| compound | symmetry | system | functional | remark | result |
|---|---|---|---|---|---|
| rhombohedral magnesium orthotellurate (Mg3TeO6) | R-3 | (11-20) slab | DD-RSH-CAM, as a correction to r2SCAN+rVV10 | about 0.6 eV more on a face of like energy | DD-RSH-CAM ionization potential 8.24 eV; EA (DD-RSH-CAM) 0.88 eV |
| monoclinic Mg5ZnO6(10-1) surface | C2/m | - | DFT (r2SCAN) | - | CBM depth below vacuum (semi-local functional) 0.70 eV; semilocal ionisation potential IP = E_vac − EV 5.16 eV |